DFT results

## Ti2CN (P4/mmm, #123), (110)-oriented surface, film thickness 8.6 Å
r2SCAN results
electron work function: 3.44 eV

## Lu-Pt-Sn compound LuPtSn (P-62m, #189)
r2SCAN results
D(E) averaged from about 0.4 eV below to about 0.4 eV above E_F: 0.311 states/eV per atom

## SnCSi6 (R3m, #160), (11-20)-oriented surface, film thickness 11.2 Å
r2SCAN+rVV10 results
electron work function: 4.27 eV

## Sn2SSe (Pmc21, #26), two-dimensional crystal, 1 layer thick
PBE results
remark: doubtful: it includes the strain energy of another functional's geometry
formation energy from the elements: -0.37 eV atom⁻¹

## LuSi2NbO8 (I-4m2, #119)
PBE results
unit-cell parameter a: 6.658 angstrom
lattice parameter c: 5.972 angstrom

## NbW3S8 (niobium tungsten sulfide) (Pmm2, #25)
PBE+D3(BJ) results
unit-cell parameter a: 3.191 angstrom
unit cell dimension b: 11.98 angstrom
lattice parameter c: 5.533 angstrom

## Zn4SSeTe2 (Pmm2, #25)
PBE results
reciprocal of the direction-averaged inverse hole effective mass: 0.205 m_0
shear modulus (VRH average): 25.17 GPa
Hill Young's modulus E_H: 64.91 GPa
highest Γ-point phonon frequency of the simulation cell: 264.6 1/cm
Poisson's ratio (Hill): 0.289
longitudinal wave speed c_L in a polycrystal: 4.081 km s⁻¹

## SiH (P-3m1, #164), two-dimensional crystal, 1 layer thick
rev-vdW-DF2 results
ionisation energy: 5.30 eV

## Sr-Cd-Hg compound Sr2CdHg (Fm-3m, #225)
PBE results
D(E) averaged from about 0.4 eV below to about 0.4 eV above E_F: 0.722 states/eV per atom
Drude ħω_p (rms average over x, y and z): 4.614 eV
orientation-averaged ρλ product: 15.59 10⁻¹⁶ Ω m²
SrCd–SrHg mixing energy (Pm-3m endmembers as reference): 3.636 meV per atom

## MgCd4ZnSe6 (magnesium cadmium zinc selenide) (Pm, #6), neutral point defect H(i), 24 atoms/cell
LDA results
max. displacement of host atoms: 0.484 angstrom

## 2H-SnS2 (P-3m1), sheet, 2 layers
B3LYP results
theoretical min. direct gap: 2.923 eV
observed: bulk SnS2 (CdI2 type (C6), P-3m1): smallest direct gap = 2.88 eV (direct transition, optical absorption)

## Zr3TiN4 (zirconium titanium nitride) (Pm-3m, #221), neutral point defect V(Ti), 32 atoms/cell
r2SCAN results
D(E) averaged from about 0.4 eV below to about 0.4 eV above E_F: 0.359 states/eV per atom